First-principles data

crystal; space group; system; functional; result
orthorhombic beryllium silicon nitride; Pna21; indium replacing silicon, substituted fraction x = 1/8; r²SCAN; "unit-cell edge length a 5.048 Å; cell length b 5.793 Å; lattice parameter c 4.745 Å; doped-site bond distance d_avg, averaged over the 4 nearest neighbours 2.058 Å; change in cell volume per atom 4.060 %"
AgNiPt4; P4/mmm; (110) slab, slab thickness = 5.8 Å; BEEF-vdW; "average DOS within approximately ±0.2 eV of the Fermi level 1.428 states/eV per atom; spin polarization near the Fermi level -23.98 %; highest spin magnetic moment among all atomic sites 0.702 μB"
WCuAl; P3112; (11-20) surface, 8.8 Å film; optB88-vdW; work function 4.63 eV
In8Pt6Si; R-3; -; MACE-MPA-0 (machine-learned potential); heat of formation -0.48 eV per atom
NiPdGe; P4/nmm; chromium replacing germanium, substituted fraction x = 1/8; r²SCAN; "average DOS within approximately ±0.4 eV of the Fermi level 0.354 states/eV per atom; spin polarization near the Fermi level 41.81 %; net spin magnetisation per cell 3.558 μB; highest spin magnetic moment among all atomic sites 3.295 μB"
Zn4Be2SSe5; P3m1; neutral sulfur monovacancy, pure-element reservoirs, 48-atom supercell; HSE; E_form 4.21 eV
HfPt2Se4TeS; P1; -; rev-vdW-DF2; "ρ 8.304 g/cm3; average nearest-neighbor distance ⟨d_NN⟩ 2.534 Å; unit-cell edge length a 7.030 Å; cell length b 7.056 Å; lattice parameter c 9.528 Å; average distance from Te to its 3 nearest neighbors 2.757 Å"
CrV; Cmmm; (010) slab, slab thickness = 6.2 Å; PET-MAD-S 1.6 (machine-learned potential); surface formation energy 3.20 J/m^2